Ni$_3$Fe in Imm2, No. 44
functional: r2SCAN
states at the Fermi level: 1.05 per eV per atom

IrNiW in Imm2, No. 44
functional: r2SCAN
states at the Fermi level: 0.62 per eV per atom

Zn$_{13}$K in Fm$\bar{3}$c, No. 226
functional: r2SCAN
states at the Fermi level: 0.12 per eV per atom

AgIrBa$_5$ in C2/c, No. 15
functional: r2SCAN
states at the Fermi level: 0.62 per eV per atom